Simulation summary

Br/Si(100) at a coverage of 8.5 nm⁻² (substrate initially bare with p(2×2) buckled dimers), recoil ejection of SiBr3 from the surface, kick along the outward normal to the group SiBr3 as a whole, which has 1 Si-Si bond to the surface and whose Si lies 1.48 Å below the highest atom, 1.18 nm² cell at 0 K, one trajectory after a recoil of 2.623 eV / r2SCAN molecular dynamics (remark: may be off, as the trajectory didn't conserve energy well) / net spin moment inside the atomic spheres of the SiBr$_3$ at 39.58 fs 0.00 Bohr magnetons / net spin moment inside the atomic spheres of the SiBr$_3$ at 83.3 fs 0.00 Bohr magnetons / net spin moment inside the atomic spheres of the SiBr$_3$ at 146.89 fs 0.00 Bohr magnetons / net spin moment inside the atomic spheres of the SiBr$_3$ at 293.96 fs 0.52 Bohr magnetons / net spin moment inside the atomic spheres of the SiBr$_3$ at 484.74 fs 0.54 Bohr magnetons